Calculated properties

A two-dimensional crystal of PbO (on the lattice of SnO) was studied in PBE, where its highest zone-centre vibration of the computed cell equals 499.4 cm⁻¹. Within PET-OMat-S (machine-learned potential), B1 ZnO is found to have a highest zone-centre vibration of the computed cell of 482.3 cm⁻¹. NaCuO in Cmme (on the lattice of AgCuO) was studied in PBE, where its highest zone-centre vibration of the computed cell equals 673.4 cm⁻¹. Within SevenNet-0 (machine-learned potential), CaMgSnO₄ in I4mm, tetragonal is found to have a highest zone-centre vibration of the computed cell of 817.3 cm⁻¹. MnZnS2 in Cm (+1% biaxial strain in the (001) plane) was studied in PBE, where its highest zone-centre vibration of the computed cell equals 309.2 cm⁻¹, its largest spin moment on one atom equals 3.921 μB, its energy relative to the unstrained cell equals 1.397 meV/atom and its mean in-plane stress, positive in tension equals 1.079 GPa. ordered InTe₀.₅S₀.₅ in Amm2, orthorhombic was studied in PET-OMat-S (machine-learned potential), where its highest zone-centre vibration of the computed cell equals 296.5 cm⁻¹ and its energy relative to the Fmmm order equals 0.633 meV/atom. ScIn2AlN4 in C2 was studied in PET-OMat-S (machine-learned potential), where its highest zone-centre vibration of the computed cell equals 634.5 cm⁻¹ and its energy relative to the Pmmm order equals -21.72 meV/atom. Within PET-MAD-S 1.6 (machine-learned potential), CaMgCuS3 in P-62c is found to have a highest zone-centre vibration of the computed cell of 336.1 cm⁻¹ and an energy relative to the P-6 order of 29.74 meV/atom. Within PBEsol, ordered SrHf₀.₅Zr₀.₅O₃ in P4/mbm, tetragonal is found to have a highest zone-centre vibration of the computed cell of 808.0 cm⁻¹ and an energy relative to the I4/m order of 0.087 meV/atom. HfWO₅ in Pmn2₁, orthorhombic was studied in PET-OMAD-S (machine-learned potential), where its highest zone-centre vibration of the computed cell equals 957.4 cm⁻¹. Within PBEsol, TiSiO₄ in Cc, monoclinic is found to have a highest zone-centre vibration of the computed cell of 1128 cm⁻¹. SnO in Fm3̄m, cubic was studied in LDA, where its highest zone-centre vibration of the computed cell equals 324.6 cm⁻¹.